Computed values

Task: estimate the GGA-PBE result for the point defect Zn_Cu in C15b MgCu4Sn (site fraction 1/16) (remark: doubtful: it includes the strain energy of another functional's geometry).
Answer: substitution energy -0.1 eV

Task: estimate the GGA-PBEsol result for the point defect Sb_Se (site 1 of 2) in Pb4SSe3 (space group R-3m) (site fraction 1/12).
Answer: substitution energy 1.8 eV

Q: What does PET-OMat-S (machine-learned potential) give for the point defect Zn_Al in AlNbO4 (aluminium niobate) (space group Pbcn) (site fraction 1/8)?
A: The substitution energy is 5.5 eV.

Q: What does GGA-PBE give for the point defect Ga_Mg in dolomite-type MgCdC2O6 (site fraction 1/4)?
A: The substitution energy is 4.7 eV.

Q: What does WC give for Ga substituting for Si in Cd2GeSiO6 (space group R3) (1 in 4) (remark: doubtful: it includes the strain energy of another functional's geometry)?
A: The substitution energy is 4.3 eV.

Q: What does DFT-LDA give for Cl substituting for Se (4-fold site) in CsAg4Se3 (space group P4/mmm) (1 in 12)?
A: The substitution energy is -1.3 eV.

Task: estimate the GGA-PBEsol result for P substituting for Se in Cd2SSe (space group P3m1) (1 in 9).
Answer: substitution energy 2.1 eV

Q: What does r²SCAN give for the point defect C_N (next to 3 Ga and 1 Sc) in Ga2ScN3 (space group P6_3mc) (site fraction 1/24)?
A: The substitution energy is 3.4 eV.